DFT results

## OH-terminated amorphous SiO2 (4.1 OH nm⁻²), tetrakis(dimethylamido)hafnium adsorbed on a full inhibitor layer of (3-aminopropyl)triethoxysilane (bound by APTES + H* → SiC7H18NO2* + C2H6O; 1.4 per nm²), 1.45 nm² surface unit cell
transition-state theory on ωB97M-V//r2SCAN+rVV10 results
remark: not checked against measurements; one patch of a glass that a learned potential made; the slab has a lower form; with estimated vibrations
Arrhenius activation energy of molecular desorption (250 °C): 0.75 eV
log10 of the rate constant of molecular desorption in s⁻¹ (150 °C): 10.2
log10 of the rate constant of molecular desorption in s⁻¹ (250 °C): 11.9
log10 of the rate constant of molecular desorption in s⁻¹ (350 °C): 13.0